{"formula": "MgTi2Sn", "sg": "P4/mmm", "xc": "PET-MAD-S 1.6 (machine-learned potential)", "bulk elastic modulus [GPa]": 90}
{"formula": "Sc2MnRh3", "sg": "P-3m1", "xc": "PET-OMat-S (machine-learned potential)", "bulk elastic modulus [GPa]": 135}
{"formula": "Co3Pt5", "sg": "P4/mmm", "xc": "DFT-PBEsol", "bulk elastic modulus [GPa]": 261}
{"formula": "Zr2Ni3CuGa2", "sg": "P3m1", "xc": "SevenNet-0 (machine-learned potential)", "bulk elastic modulus [GPa]": 150}
{"formula": "LaPt2Ga", "sg": "P63/mmc", "xc": "DFT-PBEsol", "bulk elastic modulus [GPa]": 113}
{"formula": "Mg3PtAl3Ge2", "sg": "P-62m", "xc": "PET-OMAD-S (machine-learned potential)", "bulk elastic modulus [GPa]": 82}
{"formula": "In4GaAlSb6", "sg": "P3m1", "xc": "DFT-PBEsol", "bulk elastic modulus [GPa]": 45}
{"formula": "Ag6NiRh2Au3", "sg": "Cmmm", "xc": "DFT-r2SCAN", "bulk elastic modulus [GPa]": 135}
{"formula": "In2Al3P3As2", "sg": "Cm", "xc": "SevenNet-l3i5 (machine-learned potential)", "bulk elastic modulus [GPa]": 64}
{"formula": "CdZn4Se4Te", "sg": "R3m", "xc": "Stillinger-Weber (force field)", "bulk elastic modulus [GPa]": 68}
{"formula": "Co2Pd2Ni5", "sg": "C2/m", "xc": "DFT-r2SCAN", "bulk elastic modulus [GPa]": 203}
{"formula": "Nb2Rh9Zn", "sg": "P4/mmm", "xc": "PET-OMat-S (machine-learned potential)", "bulk elastic modulus [GPa]": 221}
{"formula": "Zr3TeSe2", "sg": "R32", "xc": "PET-OMAD-S (machine-learned potential)", "bulk elastic modulus [GPa]": 113}
{"formula": "Co12NiPd3", "sg": "P-6m2", "xc": "PET-OMat-S (machine-learned potential)", "bulk elastic modulus [GPa]": 177}
{"formula": "Rb2LiTiCl6", "sg": "P-3m1", "xc": "MACE-MPA-0 (machine-learned potential)", "bulk elastic modulus [GPa]": 17}
{"formula": "Rb3CoH6", "sg": "Fm-3m", "xc": "DFT-PBEsol", "bulk elastic modulus [GPa]": 26}